We ran DFT (r2SCAN) on hexagonal CaRh6Si4 (space group P-6m2) and found that its V/N is 14.4 Å3/atom. We ran DFT (r2SCAN) on Ti2NbAl (space group Cmcm) and found that its V/N is 16.8 Å3/atom. We ran DFT (r2SCAN) on hexagonal BaRh3Ga2 (space group P6/mmm) and found that its V/N is 18.3 Å3/atom. When tetragonal AgZn2InSe4 (space group I-4) is calculated with DFT (r2SCAN), the V/N is 25.2 Å3/atom. We ran r2SCAN+rVV10 on tetragonal KNaCl2 (space group P4/mmm) and found that its V/N is 26.6 Å3/atom. We ran r2SCAN+rVV10 on triclinic RbReO2Cl4 (space group P1) (non-spin-polarized) and found that its V/N is 23.9 Å3/atom. We ran r2SCAN+rVV10 on orthorhombic Li2HgOBr2 (space group Cmc2_1) and found that its V/N is 20.9 Å3/atom. We ran r2SCAN+rVV10 on rhombohedral ZnBeTe2 (space group R3m) and found that its V/N is 25.3 Å3/atom.